Computed values

compound  space group  case  functional  remark  CBM depth below vacuum [eV]  experiment
HgSe  No. 31  (100) face, 9.8 Å thin film  r2SCAN  -  5.00  -
ordered Hf0.6Zr0.4Se2  No. 12  sheet, N = 2 layers  rev-vdW-DF2  -  5.32  -
CsO  Cmce  (110) surface, 13.3 Å film  HSE06  -  0.64  -
rh-In2O3  -  (11-20) face, 8.3 Å thin film  HISS  -  5.24  In2O3 (Ia-3): electron affinity = 4.5 eV
In3Al2Sb5  R3m  (11-20) surface, 6.8 Å film  TASK  -  4.15  -
Be3ZnO4  No. 121  (100) face, 8.0 Å thin film  HISS  -  5.59  -
ordered ZnS0.2Te0.8  No. 44  (100) face, 4.2 Å thin film  r2SCAN  -  2.86  -
MgC2  No. 136  (110) face, 5.5 Å thin film  HISS  -  2.61  -
In3Al2N2P3  No. 160  (11-20) face, 5.7 Å thin film  rMS-RPBEl  -  4.24  -
Sr3SSe2  No. 164  (11-20) face, 6.5 Å thin film  r2SCAN  -  2.27  -
YTiF6  No. 225  (001) face, 4.1 Å thin film  HSE06  -  3.34  -
BaSrCrO4  P21/m  (010) surface, 5.8 Å film  HSE06  -  1.50  -
BaCaCdAs2  No. 36  (100) face, 8.8 Å thin film  LDA  -  3.38  -
K3OBr  No. 127  (100) face, 18.2 Å thin film  r2SCAN+D3(BJ)-ATM  -  0.61  -
Mn2CoO6  -  sheet  HISS  -  6.54  -
ordered Ga0.4Al0.6As0.6Sb0.4  No. 44  (010) face, 8.3 Å thin film  r2SCAN  -  4.01  -
beta-NaN3  -  (10-10) face, 7.4 Å thin film  HSE12s  -  2.42  -
GaBN2  No. 156  (11-20) face, 8.6 Å thin film  HSE06  -  2.45  -
BiSb3Se4Te2  No. 8  sheet, N = 3 layers  HSE06+D3  doubtful  4.59  -
Rb3HCl2  No. 164  (11-20) face, 9.0 Å thin film  mBEEF  -  1.00  -
ordered W0.4Mo0.6S0.8Se1.2  No. 8  sheet, 1-layer  rVV10  -  4.09  -
NaLiZnSe2  No. 12  (110) face, 15.2 Å thin film  optB88-vdW  -  3.54  -
Cs2VF4  I4/mmm  (001) surface, 14.6 Å film  PBEsol  not the ground state; doubtful: the result may have an error that comes from the set-up or the analysis  1.27  -
Pt2PdSe6  No. 162  sheet, N = 2 layers  MS0  -  4.69  -
In2PSb  Ima2  (010) surface, 11.0 Å film  HSE06  -  3.87  -
In2AlAs3  C2221  (110) surface, 11.3 Å film  PBEsol  -  3.82  -
Cs3Rb2CuSb2  No. 166  (11-20) face, 12.5 Å thin film  LDA  -  2.22  -
Ba2SnTe3  P-3m1  (11-20) surface, 4.8 Å film  LDA  -  2.45  -
H2MnOCl2  No. 62  (100) face, 8.9 Å thin film  HSE06  -  2.26  -
MgPbSnS3  No. 156  (11-20) face, 9.9 Å thin film  LDA  -  3.96  -
TaAsO5  P4/n  (100) surface, 6.6 Å film  HSE06  -  4.87  -
Cd2OSe  No. 36  (100) face, 9.3 Å thin film  LDA  -  4.91  -